First-principles data

We ran PBEsol on a (10-10)-oriented surface of hexagonal Ga3Ni2RhZr3 [P-62m] (12.0-Å-thick slab) and found that its surface energy is 2.35 J/m2. When the (110) surface of RbNbS3 [Cmc21] (12.2 Å film) is calculated with r²SCAN (remark: doubtful: it includes the strain energy of another functional's geometry), the surface energy is 0.11 J/m2.